Simulation summary

clean (110) facet of NiAl, ordered monolayer of the phosphonic acid C11H25O3P (R-PO(OH)2 → RPO3H* + ½ H2, R = undecyl), 4.33 × 10¹⁴ molecules/cm², 1 per cell
functional: rev-vdW-DF2
remark: this kind of calculation missed its lab check; such changes were mostly too negative
ΔWF upon coating: -1.89 eV

amorphous In-Ga-Zn oxide (In:Ga:Zn = 2:1:2), O atom (bonded to 3 In; 2.81 Å from the defect) at an O vacancy (charge 0; the missing O was bonded to 1 In, 1 Ga and 1 Zn; nearest metals Ga at 1.6 Å, In at 1.6 Å, Zn at 2.0 Å, In at 3.3 Å and Zn at 3.4 Å)
functional: HSE06 on r²SCAN geometries
remark: such values missed their lab check; a learned potential made the glass
¹⁷O C_Q: 5.32 MHz

amorphous indium zinc oxide with an atomic In:Zn ratio of 1:2, O atom (bonded to 1 In and 3 Zn; 3.76 Å from the defect) at an O vacancy holding one H (charge -1; as H on metal; the missing O was bonded to 2 In and 2 Zn; nearest metals Zn at 1.9 Å, In at 1.9 Å, Zn at 2.4 Å, In at 2.6 Å and Zn at 3.0 Å)
functional: r²SCAN
remark: not checked against measurements; a learned potential made the glass; it may ionize in a larger cell; metals trap two of the electrons, and in HSE06 such forms are almost never as stable as charge +1; without the cell's charged background, about 0.2 eV higher per unit of positive charge; with the core hole its sign may differ
initial-state oxygen 1s core-electron binding energy minus its mean value in the film without defects: 0.31 eV
O 1s binding energy shift without final-state effects, relative to the same atom in the absence of the defect: 0.06 eV

wurtzite ZnO (P63mc), Be migration by the vacancy mechanism, path: the lowest for long-range travel, on Zn's site, paired with a vacancy of Zn, charge -2
functional: HSE06
remark: a rival form or path lies close; not checked against measurements
migration volume (positive if pressure raises the barrier): 8.4 Å^3
∂E$_m$/∂ε$_{biax}$ in the (001) plane, tensile strain positive: -111 meV/%
lowest (signed) strain coefficient of the migration energy among orientations, under uniaxial tension along [100]: -48 meV/%
maximum strain derivative of the migration barrier over orientations, uniaxial stress along [100] (tensile strain positive): -23 meV/%

hexagonal AlV$_2$C (P6$_3$/mmc), $\mathrm{N_{i}}$, p(NH$_3$) = p(H$_2$) = 1 bar, assuming no compound formation
functional: RPBE on rescaled r²SCAN geometries
remark: not checked against measurements
common logarithm of the equilibrium N-to-host atom ratio in solid solution at 100 °C: -3.2

amorphous gallium zinc oxide with an atomic Ga:Zn ratio of 2:1, Ga atom (bonded to 4 O; 3.82 Å from the defect) at interstitial H (charge -1; as a hydroxyl; nearest metals Ga at 2.5 Å, Ga at 2.5 Å, Ga at 2.6 Å, Ga at 3.0 Å and Ga at 3.1 Å)
functional: r²SCAN
remark: such values missed their lab check; a learned potential made the glass; metals trap two of the electrons; includes a lasting rearrangement of the glass
nuclear quadrupole coupling constant C_Q of ⁷¹Ga: 19.6 MHz
quadrupole asymmetry parameter η: 0.66

(0001) face of beta-Si$_3$N$_4$ carrying 6.0 NH$_2$ and 6.0 NH groups per square nanometer, etch step (*N)2(*NH)Si(OH) + H2O(g) + NH3(g) → (*N)2Si(OH)2···*NH2 + NH3(g) (H2O adding across the Si-N back bond (to *NH), with NH3 as the proton's relay), simulation cell of 1.50 nm²
functional: HSE06-D3(BJ)//r²SCAN+rVV10 with a ωB97M-V cluster correction
remark: r2SCAN+rVV10 missed its lab check on barriers; a higher saddle may lie on the way; a lower path may exist; the saddle covers only a later part of the step; the saddle covers only part of the step
ΔE‡_rev (adsorbed products → TS): 1.11 eV

Ir(111), with a quarter layer of O in fcc hollows (2×2), band of the C-C stretch of CH2 bonded to C and Ir (one mode per cell) at the reacting site after the step Ru(EtCp)2 → C14H17Ru* + H* (Ru(EtCp)2 dissociates at a C-H bond of an ethyl's CH3), in-plane cell area of 1.0 nm²
functional: rev-vdW-DF2
remark: the product may have lower forms
d$_{avg}$ of the bonds involved in the stretching mode: 1.529 Å

tetragonal Mo$_2$N (I4$_1$/amd), isolated 0.85 nm thick (100) slab, at 300 K, for charge transport in the [001] direction in a slab of 4 atomic planes
functional: RPBE on rescaled r²SCAN geometries
remark: not checked against measurements
width-normalised ballistic conductance for a chemical potential shift of -0.2 eV: 5.46 G₀/nm
width-normalised ballistic conductance for a chemical potential shift of -0.1 eV: 4.38 G₀/nm
width-normalised ballistic conductance for a chemical potential shift of +0.1 eV: 4.65 G₀/nm
width-normalised ballistic conductance for a chemical potential shift of +0.2 eV: 5.98 G₀/nm

zincblende SiGe (F-43m), $\mathrm{Re_{Si}}$, an ordered alloy, charge +1, spin 1, about Td symmetry, nucleus: Si with 4 Ge at 2.40 to 2.41 Å, 3.96 Å from the atom with the most spin, mean of 12 alike
functional: r²SCAN on HSE06 geometries
remark: the isotropic part lacks core polarization
²⁹Si a$_{iso}$: -15.2 MHz
anisotropic part b of the silicon-29 hyperfine interaction (where A∥ = a + 2b): -1.65 MHz

amorphous Ga2O3, O atom (bonded to 3 Ga; 3.54 Å from the defect) at an O vacancy holding two H (charge +2; as one H on metal and a hydroxyl; the missing O was bonded to 3 Ga; nearest metals Ga at 1.9 Å, Ga at 2.3 Å, Ga at 2.5 Å, Ga at 2.7 Å and Ga at 2.9 Å)
functional: HSE06 on r²SCAN geometries
remark: such values missed their lab check; a learned potential made the glass
¹⁷O C_Q: 6.95 MHz

amorphous In-Ga oxide (In:Ga = 3:1), O atom (bonded to 2 In and 1 Ga; 3.91 Å from the defect) at an O vacancy (charge 0; the missing O was bonded to 2 In and 1 Ga; nearest metals In at 1.6 Å, Ga at 1.6 Å, In at 2.3 Å, In at 3.2 Å and Ga at 3.5 Å)
functional: r²SCAN
remark: not checked against measurements; a learned potential made the glass; with the core hole its sign may differ
initial-state oxygen 1s core-electron binding energy minus its mean value in the film without defects: 0.44 eV
O 1s binding energy shift without final-state effects, relative to the same atom in the absence of the defect: 0.04 eV

AlN, ($\mathrm{V_{N}}$ + $\mathrm{Sc_{Al}}$) complex, charge -2, spin 1/2, about C1 symmetry, nucleus: Al with 3 N at 1.93 to 1.96 Å, 2.77 Å from the atom with the most spin
functional: PBEsol on HSE06 geometries
e²qQ/h of ²⁷Al: -7.94 MHz
spin density integrated over the atom's Voronoi cell: 0.066 electrons

initially bare monoclinic HfO2(-111), after adding 5.3 HF per nm², one impact of a neutral 25 eV Ar atom, incident along the normal, on a line that passes 1.68 Å from H 0.8 Å below the top and 1.51 Å from O 1.7 Å below the top, slab at 0 K, depths below the host's highest atom, negative above it
functional: r²SCAN molecular dynamics
remark: the total energy wasn't well conserved; one trajectory, not a mean
kinetic energy of the projectile at t = 1.2 fs: 25.04 eV
kinetic energy of the projectile at t = 7.1 fs: 25.06 eV
kinetic energy of the projectile at t = 13 fs: 24.88 eV
kinetic energy of the projectile at t = 18.9 fs: 23.51 eV
kinetic energy of the projectile at t = 26.2 fs: 13.70 eV
kinetic energy of the projectile at t = 31.7 fs: 0.55 eV

anatase TiO2 with 3 Ta for Ti and 1 Li for Ti in 16 formula units, lowest arrangement found, stress-free, space group Pmm2, the ideal anatase cell's axes a ≤ b
functional: PBEsol
remark: not checked against measurements; includes local shifts around the defects
average Ti polar off-centering along a: 0.000 Å
mean polar off-centring of titanium along the b axis: 0.000 Å
mean polar off-centring of titanium along the c axis: 0.037 Å

amorphous indium zinc oxide with an atomic In:Zn ratio of 1:5, O atom (bonded to 4 Zn at 1.96 to 2.08 Å), pristine, quenched model 3
functional: r²SCAN
remark: such values missed their lab check; a learned potential made the glass
¹⁷O C_Q: -3.23 MHz
quadrupole asymmetry parameter η: 0.72

MgO (Fm-3m), Ti on Mg's site next to a vacancy of Mg, charge 0, atom: O with 1 Ti at 2.00 Å and 5 Mg at 2.14 to 2.25 Å, 2.0 Å from the defect
functional: r²SCAN ΔSCF
remark: such values missed their lab check
O 1s binding energy shift with respect to the pristine bulk: 0.67 eV
initial-state contribution to the O 1s core-level shift relative to the perfect crystal: 1.09 eV
final-state contribution to the O 1s core-level shift relative to the perfect crystal: -0.42 eV

elementary step Mo(CO)6* → Mo(CO)5* + CO* on the Si-terminated tetragonal MoSi2(112) slab bearing 19.4 Mo per nm², surface cell area 1.65 nm²
functional: harmonic transition-state theory on RPBE//rev-vdW-DF2
remark: only an estimate, as no saddle converged; may be too fast, as any rise to the separated fragments isn't counted
base-10 logarithm of the reactive sticking coefficient at 300 °C: 0.0

GaAs, $\mathrm{Mn_{i}}$, defect charge +2, spin moment 5 μ$_B$, concentration 1·10²⁰ cm⁻³, RTA solution at T = 300 K, neglecting scattering by free electrons and holes
functional: r²SCAN + T-matrix and Boltzmann transport
remark: this method missed its lab check on dopants that give free carriers; the defect's scattering is probably a little low; leaves out scattering by the defect's spin or reorientation
phonon frequency f_50 at 50% of the accumulated κ$_{ph}$: 1.5 THz
phonon mean-free-path threshold below which 50% of heat conduction occurs: 260 nm

Ge on Si's site near the interface of SiO2 on Si0.75Ge0.25(110) strained to Si, 1.1 Å into the amorphous SiO2 from interface 1, at a site bonded to 4 O
functional: HSE06
remark: one site in one model
total spin magnetization in charge state 0: 0.00 Bohr magnetons
shortest bond distance from the Ge atom, to a neighbouring O, charge state 0: 1.761 Å
Q(Ge) from IAO analysis, charge state 0: 1.25 e

reaction Si2H6* → 2 SiH3* on Co/Si-terminated CoSi(100) precovered with 8.5 Cl per nm², in-plane cell area 1.17 nm²
functional: optB88-vdW//rev-vdW-DF2
remark: not checked against measurements; the surface itself rearranges; it may split as it lands
Δ$_r$E for separately adsorbed species: 0.77 eV

hydroxylated α-Al2O3(0001), with 15.3 bridging OH per nm², band of the bend of OH bonded to two Al and Hf (the higher in wavenumber of 2 such; 2 modes per cell) at the reacting site after the step O-H* + HfBr4 → O-HfBr3* + HBr, 1.4 nm² cell
functional: r²SCAN+rVV10
remark: not checked against measurements; the product may have lower forms
I$_{IR}$ per cell (E ⊥ surface): 130 km/mol

reaction Ru(cymene)(chd)* → Ru(cyclo[C(CH(CH3)2)CHCHC(CH2)CHCH])(chd)* + H* on Ru(0001) precovered with 5.0 O per nm², 1.59 nm² cell, chd: 1,3-cyclohexadiene, cymene: p-cymene
functional: RPBE//rev-vdW-DF2
remark: any barrier to entering the layer is left out
transition-state energy referenced to the vapor-phase reactant: 1.88 eV

MoCp(CO)2(NO) adsorbed on Mo(321) precovered with 10.8 H per nm², in-plane cell area 1.67 nm²
functional: r²SCAN+rVV10//rev-vdW-DF2
remark: the same calculation in rev-vdW-DF2 missed its lab check on clean surfaces; an adsorbed state may be short-lived; it may split as it lands
ΔE$_{ads}$ relative to the clean surface (positive = weaker adsorption): 1.77 eV